Computed values

r2SCAN+U predicts that BaMn(SO4)2 (R-3) has a volume of 13.1 Å³ per atom. r2SCAN+U+rVV10 predicts that Fe3(SO4)2(OH)5·2H2O (P1) has a volume of 9.0 Å³ per atom. r2SCAN predicts that YNi2P2 (I4/mmm) has a volume of 13.9 Å³ per atom. r2SCAN+U predicts that ZnFeF4 (Cmmm) has a volume of 11.9 Å³ per atom.